DFT results

- Sr3ZnPtO6 (space group R-3c, rhombohedral): HSE06+D3 computed smallest valence-to-conduction band separation at the same k-point 4.65 eV, theoretical density 7.14 g cm⁻³, energy above the lowest-energy combination of other phases -35 meV atom⁻¹
- BiInSe (space group Pnma, orthorhombic): r2SCAN with spin-orbit coupling E_inv (r2SCAN, negative for inverted bands) 0.81 eV
- ThMg4Rh2 (space group P42/mnm): r2SCAN theoretical density 6.21 g cm⁻³, energy above the lowest-energy combination of other phases -17 meV atom⁻¹, energy of cohesion 3.89 eV atom⁻¹, DOS at E_F 0.46 per eV per atom
- Ge2Te (space group Cmcm, orthorhombic): r2SCAN+D4 bulk modulus K 33 GPa